DFT results

Within transition-state theory on ωB97M-V//r2SCAN+rVV10, bis(acetylacetonato)dicarbonylruthenium adsorbed on a full inhibitor layer of (dimethylamino)trimethylsilane (bound by SiMe3(NMe2) + H* → SiC3H9* + C2H7N; 2.8 per nm²), less one molecule per cell, on a-SiO2 slab with 4.1 surface OH per nm² (1.45 nm² cell, gas at 10 Pa) (remark: not checked against measurements; crowded by its periodic images; one patch of a glass that a learned potential made; the slab has a lower form; with estimated vibrations) is found to have a log10 of the equilibrium fractional coverage by the intact molecule, ignoring reactions (250 °C) of -7.6.